1. α-TiO in C2/m, compare: structure: LDA theoretical band gap in LDA 0.00 eV
2. NbPtAl in F-43m, compare: mixture: LDA theoretical band gap in LDA 0.05 eV
3. TaRu₃C in Pm-3m, compare: mixture: LDA theoretical band gap in LDA 0.00 eV
4. NiThN2 in I4/mcm, compare: mixture: LDA theoretical band gap in LDA 0.00 eV
5. Cs₂Sc₅Th₃As₄Te₆ in R-3m, compare: mixture: LDA theoretical band gap in LDA 0.00 eV